With LDA, we obtain for InTaCl₈ (P2) (remark: doubtful: it relaxed to a cell whose proportions differ from the given one's by over 8%) a formation energy of -1.38 eV per atom.